r²SCAN run on CuNiScY (F-43m) finished: unscreened plasma energy of free electrons = 5.32 eV, lowest plasmon = 12.67 eV, sunlight absorbed by an opaque piece = 40 %, daylight through a 10 nm film = 37 %, mean interband ε2 from 800 to 2500 nm = 17
r²SCAN run on InZnCu2 (P4/mmm) finished: unscreened plasma energy of free electrons = 7.88 eV, least unscreened plasma energy over polarisations = 6.64 eV, lowest plasmon = 12.96 eV, plasmonic quality −ε1/ε2 at 633 nm = 0.43, sunlight absorbed by an opaque piece = 27 %, daylight through a 10 nm film = 12 %
r²SCAN run on Zn3RhSc4 (Pmmm) finished: unscreened plasma energy of free electrons = 4.41 eV, least unscreened plasma energy over polarisations = 3.74 eV, lowest plasmon = 13.26 eV, plasmonic quality −ε1/ε2 at 633 nm = 0.07, sunlight absorbed by an opaque piece = 46 %, daylight through a 10 nm film = 34 %
r²SCAN run on Ga2Cu2Sc2La (R-3m) finished: unscreened plasma energy of free electrons = 2.16 eV, least unscreened plasma energy over polarisations = 2.10 eV, lowest plasmon = 12.98 eV, sunlight absorbed by an opaque piece = 48 %, daylight through a 10 nm film = 28 %, width of hyperbolic range = 0.00 eV